GeBiSbTe4 [P21/m]; r²SCANh; calculated E$_{g}$: 0.88 eV; vs measured: GeBiSbTe4 (trigonal, R-3m): band gap 0.2 eV